Computed values

When Hf(NEtMe)4 adsorbed on Si(111), with one CH3 on each top Si atom (coverage 0.65 per nm², intact) is calculated with rev-vdW-DF2//r2SCAN+rVV10 (remark: not checked against measurements), the adsorption energy E_ads (negative = exothermic) is -0.61 eV. When interstitial H near the interfaces of Hf₀.₅Zr₀.₅O₂ over SiO₂ on Si(001) (Δz = 6.5 Å into Si from interface 1 (top (001) face, Si against SiO₂), 2 Si bonded in the +1 state, 1 Si in the -1 state) is calculated with HISS (remark: one site in one model; a metastable level in HSE06; its depth differs with its charge; the same calculation in HSE06 missed its lab check), the E_t − E_v (+1/0), Si is 1.16 eV. When the F_O defect in monoclinic gallium oxide (+1 charge state, 3-fold coordinated O site, Cs symmetry) is calculated with HSE06 at r2SCAN's lattice, the shortest F–Ga bond length at the defect is 1.928 Å. We ran ωB97M-V//r2SCAN+rVV10 on propane adsorbed on α-cristobalite SiO2(101) with 4.9 single silanols per nm² (molecular adsorbate, areal density 0.61 nm⁻²) (remark: the same calculation in r2SCAN+rVV10 missed its lab check) and found that its adsorption energy E_ads (negative = exothermic) is -0.34 eV. When one Al atom on free-standing monolayer 1H-MoS2 with a 21.8° tilt boundary of pentagons and heptagons, with Mo-Mo bonds is calculated with HSE06+rVV10 on r2SCAN+rVV10 geometries (remark: not checked against measurements; the top is a crossing of two electronic states; assumes that the spin changes freely; leaving the opening costs more), the energy barrier for passing through the monolayer from its lowest-energy site is 0.58 eV. When an O vacancy with added H near the Si₄O₅N₂/Si(001) interface (0.3 angstroms inside the Si₄O₅N₂ (amorphous) from interface 1) is calculated with HISS (remark: one site in one model; not checked against measurements), the energy change on passivation, with atoms exchanged with H₂ molecules and the Fermi level at the centre of the silicon band gap (negative if energy is released) is 0.15 eV. We ran r2SCAN+rVV10//rev-vdW-DF2 on the surface reaction CH₂C_ads → CHC_ads + H_ads on CoSi₂(110), Co/Si termination (remark: not checked against measurements) and found that its ΔE of reaction with adsorbates at infinite separation is 0.14 eV. We ran DFT (r2SCAN) on Al-doped ferroelectric orthorhombic HfO₂ (Pca2_1, 12.5% of cation sites) with charge-compensating vacancies on 3.12% of the O sites and the dopants successively filling adjacent cation planes perpendicular to the a axis (unclamped Hf₂₈Al₄O₆₂ supercell, homogeneous polarization inversion that interconverts the polar and nonpolar layers) (remark: not checked against measurements) and found that its barrier height for polarization switching is 26.0 meV per formula unit, its reaction energy of polarization switching, E_final − E_initial, without dopant rearrangement is 21.5 meV per formula unit and its ferroelectric polarization P_s along c, half of the total reversal 2P_s is 33.5 μC/cm². When an In atom (with a share of the trapped electrons; neighbours O at 2.06, 2.14 and 2.17 Å; nearest metal In at 2.84 Å; 1.57 Å from the defect) at an O vacancy holding one H (charge -1; as H on metal; the missing O was bonded to 2 In and 1 Zn; nearest metals In at 1.6 Å, In at 1.8 Å, Zn at 2.2 Å, Zn at 2.6 Å and In at 3.4 Å) in amorphous InGaZnO4 of low density (5.24 g/cm³) is calculated with DFT (r2SCAN) (remark: such values missed their lab check, which had only other elements; a learned potential made the glass; metals trap two of the electrons, and in HSE06 such forms are almost never as stable as charge +1), the ¹¹⁵In NMR quadrupolar coupling parameter C_Q is 294 MHz and the EFG asymmetry parameter η is 0.30. When a single Mo adatom on Ru(0001) with both in-plane lattice constants reduced by 1.5% is calculated with DFT (PBEsol) (remark: not checked against measurements), the lowest hopping diffusion barrier is 0.583 eV. We ran HSE06 ΔSCF on r2SCAN+rVV10 geometries on a surface O atom (bonded to Hf, and to Hf of the adsorbate; accepting an H bond from O; level with the adsorbate-free surface's top heavy atom) beside the adsorbed product of the step O-H* + Hf(MeCp)2Me(OMe) → O-Hf(MeCp)Me(OMe)* + MeCpH on hydroxylated m-HfO₂(1̄11) slab with 2.3 singly coordinated and 2.3 bridge-bonded OH groups per nm² of surface (adsorption density 0.76 nm⁻²) (remark: its lab check passed, but had no case like this; the product may have lower forms) and found that its O 1s binding energy (referenced to the vacuum level of the adsorbate-free surface, calibrated to one measured line) is 534.71 eV and its O 1s core-level shift with respect to the substrate line is -0.48 eV. We ran optB88-vdW//rev-vdW-DF2 on *AlH₂Br → *AlHBr + *H over Mo(110) (remark: this method puts whole depositions too far uphill; a bond is so stretched that an adsorbate may be little more than its pieces) and found that its ΔE of reaction with adsorbates at infinite separation is -0.19 eV. We ran DFT (r2SCAN) on H_i in a-In-Ga-Zn-O (In:Ga:Zn = 1:1:2) (charge state 0, H bonded to two Zn atoms (1.65 and 2.11 Å), closest O 2.37 Å away from H) (remark: a learned potential made the glass) and found that its net Bader charge of H is -0.18 e. We ran hybrid DFT (HSE06) on the Hᵢ defect in diamond (carbon) (N↑ − N↓ equivalent to 1 μB at q = 0 and 0 μB at q = -1) and found that its mass-weighted lattice relaxation ΔQ between the 0 and -1 charge states is 0.26 amu^½ Å and its maximum atomic displacement between charge states 0 and -1 is 0.03 Å. When a single Cu adatom at an A-type step on Cu(111) with Zn in every other edge site is calculated with transition-state theory on r2SCAN+rVV10 (remark: this method missed its lab check on barriers; the added element's arrangement is assumed), the hopping rate per path for step descent at 25 °C is 90 s⁻¹, the hopping rate per path for step descent at 100 °C is 11000 s⁻¹, the hopping rate per path for step descent at 250 °C is 2.7e+06 s⁻¹ and the hopping rate per path for step descent at 400 °C is 5.6e+07 s⁻¹. We ran DFT (r2SCAN) on an O vacancy near the interface of amorphous HfO2 on amorphous SiO2 (5.5 Å into the amorphous HfO2 from interface 1, at a site bonded to 3 Hf) (remark: one site in one model; shallow levels aren't counted; a lower structure may be missing) and found that its thermodynamically stable charge state with E_F at the valence band maximum of amorphous HfO₂ is 2 e and its stable charge q with the Fermi energy at the amorphous HfO₂ conduction-band edge is 0.00 e. We ran ωB97M-V/SMD//B3LYP-D4 on the aqueous cleavage of the B-O bond of B(OH)2-OSi(OH)3 (a cluster model of borosilicate glass) by HF with H3PO4 (associative reaction path, 1 M etchant as a preformed complex, 3 added explicit waters) (remark: this method missed its lab check) and found that its electronic energy of the product complex relative to the isolated reactants is -50.9 kJ/mol. When the aqueous conversion of [CaCl(H2O)6]⁺ (pentagonal bipyramidal, singlet) to [CaCl(H2O)7]⁺ (square antiprismatic, singlet) (balanced by liquid water) is calculated with ωB97M-V/SMD//B3LYP-D4 with 12 explicit outer waters and a learned potential's vibrations (remark: not checked against measurements; unsure by about 10 kJ/mol), the standard Gibbs energy difference (products − reactants) at 25 °C is 0.0 kJ/mol. When an isolated system of one neutral beryllium atom and one neutral molybdenum atom (lowest state identified, spin-unrestricted SCF) is calculated with scalar-relativistic LDA (remark: unlike r2SCAN's), the 2M_S at R = 1.6 Å is 2. We ran r2SCAN+rVV10 + spin-orbit coupling on Pd on S's site in free-standing monolayer 1T-SnS2 (remark: such values missed their lab check) and found that its (+1/0) thermodynamic transition level above the valence band edge is 0.37 eV, its (+1/0) thermodynamic transition level below the conduction band edge is 1.59 eV and its Fermi-level position of the +1/0 charge-state transition, with the vacuum level as zero is -6.74 eV. We ran RPBE on P substitutional for Si at the C11b MoSi₂ (211) twin boundary (solute coverage of one atom per 0.85 nm²) (remark: not checked against measurements) and found that its change in Griffith work of interfacial separation per solute atom (Rice-Wang, negative if embrittling), solute at the energetically preferred site on either fracture surface is -0.75 eV. We ran DFT (r2SCAN) on an O atom (bonded to 2 Ga and 2 Zn; 2.84 Å from the defect) at interstitial H (charge +1; as a hydroxyl; nearest metals Zn at 2.4 Å, In at 2.5 Å, In at 2.8 Å, Ga at 2.9 Å and Zn at 2.9 Å) in amorphous 1:3:2 indium-gallium-zinc oxide (remark: not checked against measurements; a learned potential made the glass; without the cell's charged background, about 0.2 eV higher per unit of positive charge; with the core hole its sign may differ) and found that its initial-state ΔBE(O 1s) vs. the O mean in the defect-free film is 0.23 eV and its ΔE_B(O 1s, initial state) with respect to the same site in the defect-free cell is 0.10 eV. We ran ωB97M-V//ωB97X-D3(BJ) on anion dissociation (VBr₄⁻ → VBr₃⁻ + Br, gas phase) (remark: not checked against measurements; unsure, as CCSD(T) disagrees) and found that its 0 K dissociation energy is 3.15 eV. When Si–O bond cleavage in Si(OH)₃-OPO(OH)₂ (a cluster model of phosphosilicate glass) by OH⁻ in aqueous solution (explicit solvation by 3 further H2O, 1 mol dm⁻³ etchant, by an associative mechanism) is calculated with LC-ωPBE-D3(BJ)/SMD//B3LYP-D4 (remark: this method missed its lab check), the ΔG‡(25 °C, largest rise from reactants or any earlier minimum) is 45.2 kJ/mol and the log10 of the pseudo-first-order Eyring rate constant per bond in s⁻¹ at 25 °C and 1 mol/L etchant is 4.9.